r2SCAN+rVV10 predicts that the (001) surface of alpha-V2O5 (Pmmn) (ending in O over V) has a mean of the two principal surface stresses (tension positive) of 0.9 N/m.

DFT (r2SCAN) predicts that the (100) face of RhMnNb6 (No. 200) (outermost layer Nb, subsurface Nb2Rh) has a workfunction of 3.84 eV.

DFT (r2SCAN) predicts that the (100) face of CuCs2F6 (No. 139) (outermost layer 2 F, subsurface Cs2CuF2, from the bulk band edges) has an E_vac − E_VBM of 7.86 eV.

r2SCAN with HSE06 band edges gives F replacing Se (F_{Se}) in chalcopyrite CuBSe2 a number of unpaired electrons (q = +1) of 0.00, a number of unpaired electrons (q = -1) of 0.00 and a number of unpaired electrons (q = -2) of 1.